With rev-vdW-DF2, we obtain for H2* dissociation to 2 H* on TaSi2(10-12) (Si-terminated, 9.2 Cl/nm² precoverage) (1.53 nm² surface supercell) (remark: this method missed its lab check on clean surfaces' barriers; the layer has a lower arrangement that the search missed; the surface itself rearranges; counts from the reactant's rearranged layer; the top may be too high, as its layer is in a higher form than the reactant's; may include a further rebuilding of the surface; the layer is metastable; getting through the layer probably has a higher barrier) an energy of the activated complex relative to the reactant in the gas phase of 0.40 eV. With HSE, we obtain for an O vacancy with added F near the interface of amorphous La2O3 on amorphous SiO2 (3.1 Å into the amorphous La2O3 from interface 1) (remark: one site in one model; not checked against measurements) a dissociation energy for release of a free F atom, defect charge q = +1 in both initial and final states of 6.98 eV and a dissociation energy for release of a free F atom, defect charge q = 0 in both initial and final states of 6.98 eV. Calculations on an O atom (bonded to 2 Ga and 1 Zn at 1.83 to 1.96 Å) (the lower in coupling of 2 such) in amorphous Ga-Zn oxide (Ga:Zn = 2:1) (defect-free, quenched sample 8) with LAK on r2SCAN geometries (remark: such values missed their lab check; a learned potential made the glass) yield a ¹⁷O quadrupole coupling constant (C_Q) of -4.58 MHz. With BEEF-vdW on rev-vdW-DF2 geometries, we obtain for an ordered monolayer of the carboxylic acid C13H26O2 (R-COOH → RCOO* + H*, R = dodecyl, H* on a surface anion) on bare rutile TiO2(110) (remark: this kind of calculation missed its lab check; sensitive to the slab's thickness; at one density or more, not every molecule is bonded to the surface; at one density or more, protons moved, so the layer isn't quite the equation's product) a surface density that minimises the energy per adsorbed molecule (2.61, 3.49 and 5.23 compared) of 3.49 molecules/nm². With r²SCAN, we obtain for Si3Ge in the P-4m2 structure with 0.521% substitution of Si by In (1.9×10²⁰ cm⁻³) (chemically ordered alloy, supercell of neutral dopants, mm2 dopant site with 2 Si and 2 Ge nearest neighbors, lattice constants from undoped r2SCAN, SOC not included) (remark: not checked against measurements; another form is close in energy, and other methods may prefer it; the mass is rough, as the band is strongly mixed) a band velocity at EF normalised to the undoped value after correction for band folding by the dopant array of 0.93. With ωB97X-D3(BJ), we obtain for the entrance complex for the PtCl(CO)2 + GeH3Cl abstraction channel of the gas-phase PtCl2(CO)2 + GeH3 reaction (spin-1/2 state) an entropy relative to the separated reactants at 298 K and 1 bar of -132.1 J/(mol K), a length of the extra platinum-germanium bond connecting the two reaction partners of 2.43 Å, a bond order (Mayer) of the additional Pt···Ge bonding interaction between the reactants of 0.74, a q_Hirshfeld (first reactant fragment) of -0.02 e and an integrated spin density on the atoms of reactant 1 of 0.97. Calculations on a nearest-neighbor Zr_Hf–Ta_Hf pair in m-HfO2 (charge +1, atom: Zr with 7 O at 2.03 to 2.33 Å, part of the defect) with r2SCAN ΔSCF (remark: such values missed their lab check, which had only other elements) yield a Zr 3d XPS chemical shift vs. Zr on the Hf site (q = 0) of 0.19 eV, an initial-state term of ΔEB(Zr 3d) (reference: Zr on the Hf site, defect charge 0) of 0.18 eV and a Zr 3d XPS shift due to final-state effects (referenced to zirconium substituting for hafnium in the 0 charge state) of 0.01 eV. Calculations on a germanium dangling bond with two Si back-bonds and one Ge back-bond near the SiO2/Si0.25Ge0.75(001) interface, Si0.25Ge0.75 relaxed (0.9 Å into the Si0.25Ge0.75 from interface 1, total charge 0, reaction: Ge• + H2O → Ge-OH + H) with r2SCAN + transition-state theory with a kT/h prefactor (remark: one path at one site in one model; the released atom ends up bonded, not free; not checked against measurements) yield a log10 of the zero-point-energy-corrected forward reaction frequency in Hz (s⁻¹) at 125 °C of 3.2 and a log10 of the zero-point-energy-corrected forward reaction frequency in Hz (s⁻¹) at 400 °C of 7.4.